| Formula | Space group | Case | Theory | Work function [eV] |
|---|---|---|---|---|
| Mn2Ni5Ge | Pbam | (201) surface | r²SCAN | 4.76 |